Calculations on BaVAsO₆ (P-31c) with PET-MAD-S 1.6+D3(BJ) (machine-learned potential) yield a Hill shear modulus of 44.80 GPa, a polycrystalline Young's modulus (Hill) of 118.5 GPa, an ω_max(Γ) of the simulation cell of 736.1 cm⁻¹, an E − E(P312 ordering) of -0.308 meV per atom, a νH of 0.323 and an aggregate compressional wave velocity VP of 5.934 km s⁻¹.
With PET-OMAD-S (machine-learned potential), we obtain for CsCuO (I4/mmm) a Hill shear modulus of 9.19 GPa, a polycrystalline Young's modulus (Hill) of 24.78 GPa, a C11 of 44.03 GPa, a C12 of 19.48 GPa, a C13 of 16.79 GPa and a C33 of 50.50 GPa.